* bare Al(110) following fluorine adsorption, 17.8 × 10¹⁴ cm⁻² F added, simulation cell with a 0.90 nm² cross-section parallel to the surface: r²SCAN+rVV10 (remark: a rebuilt layer, which a real surface needn't reach) ⟨d(F–Al)⟩ for added F bonded to 2 Al 1.837 Å
* hydroxylated anatase TiO₂(001) surface (4.7 terminal OH/nm²), surface Ti atom (bonded to 5 O, and to S of the adsorbate; 1.6 Å below the adsorbate-free surface's top heavy atom) beside intact adsorbed EtSH, 0.78 nm⁻² coverage: HSE06 ΔSCF on r²SCAN+rVV10 geometries (remark: its lab check passed, but had no case like this; the real surface's full reconstruction is left out; less sure for a transition metal in a compound) titanium 2p3/2 core-electron binding energy shift (ΔCEBE) from the same level in the substrate -0.29 eV
* rutile GeO2 [P42/mnm], interstitial F: r²SCAN F–Ge nearest-neighbour bond length for charge +1 1.87 Å, F–O nearest-neighbour bond length for charge -1 2.13 Å
* amorphous form of InGaZnO₄, Ga atom (bonded to 4 O; 3.42 Å from the defect) at an O vacancy holding one H (charge -1; as H on metal; the missing O was bonded to 1 In and 3 Zn; nearest metals In at 1.4 Å, Zn at 2.2 Å, Zn at 2.4 Å, Zn at 3.0 Å and In at 3.2 Å): HSE06 on r²SCAN geometries (remark: such values missed their lab check; a learned potential made the glass; metals trap two of the electrons, and in HSE06 such forms are almost never as stable as charge +1; includes a lasting rearrangement of the glass) ⁷¹Ga quadrupole coupling constant (C_Q) 9.7 MHz
* Nb₂AlC MAX phase, r2SCAN lattice parameters and atomic positions: HSE ⟨v_F⟩ 6.95 ×10⁵ m/s
* amorphous Si2N2O, one Ar atom, at one cell's bottleneck, in a ring of 6 Si, 5 N and 1 O atoms, centred 1.56 Å from the nearest atom of the undisturbed glass, closest contact Ar to O 2.23 Å, at the transition state: r²SCAN+rVV10 (remark: a learned potential made the glass) highest harmonic frequency from the guest-only partial Hessian 420 cm⁻¹, 2nd highest harmonic normal-mode frequency of the gas species with the glass network fixed 290 cm⁻¹
* amorphous indium gallium zinc oxide (In:Ga:Zn = 1:1:2 in atomic ratio) with interstitial hydrogen, 162-atom model no. 3: HSE06 (relaxed in HSE06) (remark: a learned potential made the glass; not checked against measurements; the RPA puts such levels lower in energy) position of the (+1/-1) defect level below the bottom of the conduction band (energetically most favourable site for each charge, hydride centres only at -1) -0.91 eV, thermodynamic (+1/-1) level measured downwards from the conduction band minimum, with the site optimized separately for each charge state -0.70 eV
* the aqueous reaction HF + Si(OH)2(CH2SiH3)2 → SiH3(CH3) + SiF(OH)2(CH2SiH3), undissociated molecules at 1 mol/L in pure water, no explicit solvent: LC-ωPBE-D3(BJ)/SMD//B3LYP-D4 (remark: checked against only a few measurements; the continuum hydrates HF too weakly) Δ_rG(25 °C) -128.8 kJ/mol
* SiH₂Cl₂ adsorbed on a bare NiSi(010) slab, Pnma convention with the shortest lattice constant along b, coverage 0.89 × 10¹⁴ cm⁻², molecular state: r²SCAN+rVV10 (remark: the thin slab distorts; the surface is metastable, as it has a lower form; at best metastable, as a reacted form is lower in r2SCAN+rVV10) Bader charge on the adsorbate (net, positive for electron loss) -0.92 e, Δφ upon adsorption 0.08 eV
* EI fragmentation Si(SiH₃)₃ + e⁻ → [SiH₃]⁺ + Si(SiH₃)₂ + 2e⁻ (gas phase): B2GP-PLYP-D3(BJ)//ωB97X-D3(BJ) (remark: not checked against measurements) thermodynamic threshold energy at 0 K 10.73 eV
* perovskite-phase SrTiO₃ with 1 nitrogen and 1 fluorine co-substituted for oxygen in every 8 formula units, lowest-energy configuration found, zero stress, space group P1, pseudocubic axes a ≤ b ≤ c, single-domain response at 0 K and constant strain: DFT-LDA (remark: the same calculation in r2SCAN+rVV10 missed its lab check; functionals disagree on how polar it is; the cell is polar, so this may be a frozen ferroelectric's response; its symmetry isn't settled; omits the quantum motion that keeps real SrTiO3 non-polar) a-axis relative permittivity between −1 and +1 MV/cm 160, P(1 MV/cm) − P(0) along a in the stiffer sense 12.32 μC cm⁻², volumetric energy density on charging to 1 MV cm⁻¹ in the dielectrically stiffer sense along a 5.16 J/cm³, a-axis polarisation induced by a field of 1 MV/cm in the more polarisable sense 15.84 μC cm⁻², ESD at 1 MV/cm along a (softer bias polarity) 6.11 J/cm³
* single Ag atom adsorbed on Cu(100): transition-state theory on r²SCAN+rVV10 (remark: this method missed its lab check on barriers) adatom hop rate per path along the easy diffusion direction at 25 °C 92000 s⁻¹, adatom hop rate per path along the easy diffusion direction at 100 °C 2.8e+06 s⁻¹, adatom hop rate per path along the easy diffusion direction at 250 °C 1.4e+08 s⁻¹, adatom hop rate per path along the easy diffusion direction at 400 °C 1.2e+09 s⁻¹
* amorphous form of Ga₂O₃, O atom (bonded to 3 Ga; 2.91 Å from the defect) at interstitial H (charge +1; as a hydroxyl; nearest metals Ga at 2.5 Å, Ga at 2.7 Å, Ga at 2.8 Å, Ga at 2.8 Å and Ga at 2.8 Å): r²SCAN (remark: such values missed their lab check; a learned potential made the glass) ¹⁷O C_Q 4.95 MHz, quadrupole asymmetry parameter η 0.25
* monoclinic zirconium oxide [P2₁/c, No. 14], Cl_O-Oᵢ complex, ground-state configuration in each charge state: DD-r²SCAN (remark: not checked against measurements) relaxation volume for q = -2, E_F at the VBM 12.1 Å³, relaxation volume of the defect with charge -2, electron chemical potential at the CBM 11.5 Å³
* gas-phase reaction La(iPr)3 → LaH(iPr)2 + propene: transition-state theory on PBE0-D3(BJ) (remark: not checked against measurements; the saddle lies below the separated products) base-10 logarithm of the high-pressure limiting rate constant (in s⁻¹) at 200 °C 5.2, base-10 logarithm of the high-pressure limiting rate constant (in s⁻¹) at 300 °C 6.6, base-10 logarithm of the high-pressure limiting rate constant (in s⁻¹) at 400 °C 7.7
* amorphous In-Ga-Zn-O (In:Ga:Zn = 2:1:1), In atom (bonded to 6 O at 2.06 to 2.61 Å), non-defective cell, melt-quench realization 3: r²SCAN (remark: such values missed their lab check, which had only other elements; a learned potential made the glass) ¹¹⁵In nuclear quadrupole coupling constant (C_Q) 305 MHz, quadrupole asymmetry parameter η 0.70
* amorphous Ga-Zn oxide (Ga:Zn = 1:5), O atom (bonded to 4 Zn; 3.16 Å from the defect) at interstitial H (charge +1; as a hydroxyl; nearest metals Zn at 2.3 Å, Zn at 2.4 Å, Zn at 2.5 Å, Zn at 2.7 Å and Zn at 2.7 Å): r²SCAN (remark: not checked against measurements; a learned potential made the glass; includes a lasting rearrangement of the glass; without the cell's charged background, about 0.2 eV higher per unit of positive charge; with the core hole its sign may differ) ΔE_B(O 1s, initial state) with respect to the pristine-film O average -0.34 eV, initial-state O 1s core-level binding energy shift relative to the same atom in the defect-free structure -0.19 eV
* a-Ta₂O₅ with a surface OH coverage of 4.7 per nm², reaction Hf(NMe2)4 → HfC8H24N4(H2)* (in which the surface's O-H bond parts, with what it took from the surface in brackets; Hf(NMe2)4 = tetrakis(dimethylamido)hafnium) at a full inhibitor layer of bis(dimethylamino)dimethylsilane (bound by SiMe2(NMe2)2 + H* → SiC4H12N* + C2H7N; 3.1 per nm²), less one molecule per cell,, cell footprint 1.27 nm²: ωB97M-V//r²SCAN+rVV10 (remark: not checked against measurements; a lower path may exist; from a constrained structure, not a true saddle; one patch of a glass that a learned potential made; the slab has a lower form) transition-state energy referenced to the reactants at infinite separation -0.31 eV, ΔE‡ (from the adsorbed state) 0.72 eV
* hydroxylated α-cristobalite SiO₂(101) (single silanols, 4.9 OH/nm²), O atom (bonded to C and Al) of intact adsorbed Al(OMe)3, 0.61 nm⁻² coverage: r²SCAN ΔSCF on r²SCAN+rVV10 geometries (remark: its lab check passed, but had no case like this) O 1s core ionization energy (relative to the vacuum level of the surface with no adsorbate, calibrated using one experimental peak) 536.78 eV, oxygen 1s core-electron binding energy shift (ΔCEBE) from the same level in the substrate -1.19 eV, initial-state contribution to the O 1s core-level shift relative to the substrate peak -1.51 eV, final-state relaxation term in BE(O 1s) − BE(substrate O 1s) 0.32 eV
* amorphous GeS₂ network, one H2 molecule, energetically preferred site in one glass model, centered 3.12 Å from the nearest atom of the unperturbed network, closest approach H–S at 2.98 Å: rev-vdW-DF2 on r²SCAN+rVV10 geometries (remark: not checked against measurements; a learned potential made the glass) ΔE_sol (free gas → dissolved state, negative if exothermic) -0.09 eV
* F atom loss from gas-phase GeF₃Cl⁻ to give GeF₂Cl⁻: ωB97M-V//ωB97X-D3(BJ) (remark: not checked against measurements) fragmentation energy at 0 K 3.05 eV
* gaseous Mg(O2CH)2, name: bis(formato)magnesium: ωB97M-V//ωB97X-D3(BJ) (remark: the ion is at best metastable) contribution of magnesium 3s atomic orbitals to the molecular orbital holding the excess electron in the relaxed anion 54 %, contribution of oxygen 2p atomic orbitals to the molecular orbital holding the excess electron in the relaxed anion 6 %, residual weight of the relaxed anion's extra-electron orbital after projecting out the occupied free-atom shells 36 %, √⟨r²⟩ of the excess-electron orbital at the anion's equilibrium structure 2.5 Å
* antipolar orthorhombic (Pbca) ZrO2 with Sr on 3.12% of the cation sites and compensating vacancies on 1.56% of the O sites, clamped to the polar phase's (001) plane at -3% biaxial strain, in its own lowest orientation, one quasi-random Zr31SrO63 cell: r²SCAN+rVV10 (remark: not checked against measurements) minimum pseudocubic lattice parameter 4.914 Å, intermediate axis length of the pseudocubic unit cell 5.123 Å, longest pseudocubic lattice parameter 5.321 Å
* gas-phase dissociative electron attachment e⁻ + InMe(OH) → InMe + OH⁻: B2GP-PLYP-D3(BJ)//ωB97X-D3(BJ) (remark: not checked against measurements) thermodynamic threshold energy at 0 K 0.68 eV